DFT results

Q: What does vdW-DF2 give for TiCl4 adsorbed on bare Pd(111) (coverage 0.95 per nm², intact)?
A: The shortest Ti(adsorbate)-Pd(surface) bond length is 2.42 Å.